First-principles data

Co$_2$U$_3$Ge$_7$ (Cmmm)
functional: DFT (r2SCAN)
formation energy per atom: -0.4 eV atom⁻¹